[DFT-r2SCAN] GeHfO3 (space group Pm-3m) (remark: doubtful: two programs disagree under PBEsol): formation enthalpy = -2.33 eV/atom
[PET-OMat-S (machine-learned potential)] Ni2NbSi3 (space group R3m): formation enthalpy = -0.35 eV/atom
[DFT-r2SCAN] Cu3CoIr4Sr8 (space group R3m) (remark: doubtful): formation enthalpy = -0.21 eV/atom
[DFT-r2SCAN] Pb5SnSe3TeS2 (space group Cm) (remark: doubtful: it includes the strain energy of another functional's geometry): formation enthalpy = -0.57 eV/atom
[DFT-HSE06] Cd2PbS3 (space group P3m1): formation enthalpy = -0.59 eV/atom
[DFT-HSE06] SnCdPbS3 (space group Imm2) (remark: doubtful: it includes the strain energy of another functional's geometry): formation enthalpy = -0.48 eV/atom
[SevenNet-l3i5 (machine-learned potential)] cubic Zr3N4: formation enthalpy = -1.48 eV/atom
[DFT-PBEsol] CoAuAgIn (space group F-43m) (remark: not the ground state): formation enthalpy = 0.13 eV/atom
[TM] Bi3Au12Sb (space group Fmm2) (remark: doubtful: it includes the strain energy of another functional's geometry): formation enthalpy = 0.04 eV/atom
[DFT-r2SCAN] Ni8AgIn3 (space group P-6m2) (remark: doubtful: it includes the strain energy of another functional's geometry): formation enthalpy = 0.09 eV/atom
[DFT-HSE06] Ga5CoY (space group P4/mmm): formation enthalpy = -0.43 eV/atom
[SG4] Ga4InIrY (space group P4/mmm) (remark: doubtful: it includes the strain energy of another functional's geometry): formation enthalpy = -0.56 eV/atom
[DFT-HSE06] Zn4PbS5 (space group I4/mmm) (remark: doubtful: it includes the strain energy of another functional's geometry): formation enthalpy = -0.49 eV/atom
[TM] Sn3Ge12Si (space group R3m) (remark: doubtful: it includes the strain energy of another functional's geometry): formation enthalpy = 0.06 eV/atom
[DFT-r2SCAN] Al2FeTa6 (space group P-62m): formation enthalpy = -0.15 eV/atom
[PET-OMat-S (machine-learned potential)] Mo4Ta3Hf (space group P4/mmm): formation enthalpy = -0.13 eV/atom
[DFT-r2SCAN] Y3Co2Zn4 (space group P-6): formation enthalpy = -0.22 eV/atom
[MACE-MPA-0 (machine-learned potential)] PbFe (space group P6/mmm): formation enthalpy = 0.39 eV/atom
[DFT-r2SCAN] MnFe5Pt6 (space group Cmmm) (remark: not the ground state): formation enthalpy = -0.38 eV/atom
[rev-vdW-DF2] V2CuSe6 (space group C2/m): formation enthalpy = -0.47 eV/atom
[DFT (LDA)] Cu2ZnGeS2Te2 (space group C2) (remark: doubtful: it includes the strain energy of another functional's geometry): formation enthalpy = -0.30 eV/atom
[DFT-r2SCAN] Y4CaBaO8 (space group F-43m): formation enthalpy = -3.64 eV/atom
[r2SCAN+D3(BJ)] NbHfS4 (space group P2/m): formation enthalpy = -1.53 eV/atom
[PET-OMAD-S (machine-learned potential)] W2NbTaSe6Te2 (space group P3m1) (remark: doubtful: it includes the strain energy of another functional's geometry): formation enthalpy = -0.43 eV/atom
[DFT-HSE06] Hf3Pt2FeAl3 (space group P-62m): formation enthalpy = -0.83 eV/atom
[MACE-MPA-0 (machine-learned potential)] Nb3TiC2P2 (space group P3m1): formation enthalpy = -0.87 eV/atom
[DFT-r2SCAN] ScSbRu2O6 (space group C2/m): formation enthalpy = -1.31 eV/atom
[DFT-r2SCAN] InZnAsSe (space group R3m): formation enthalpy = -0.57 eV/atom
[DFT (LDA)] Sn2HfSe6 (space group C2/m) (remark: doubtful: it includes the strain energy of another functional's geometry): formation enthalpy = -0.65 eV/atom
[DFT-PBEsol] Ta2NbMo3 (space group I4/mmm), I4/mmm order with 67% unlike pairs: formation enthalpy = -0.17 eV/atom
[optB86b-vdW] SnHgGePAs (space group Pm): formation enthalpy = 0.01 eV/atom
[PBEsol+D3(BJ)] ZnSr2O3 (space group P-3m1): formation enthalpy = -2.31 eV/atom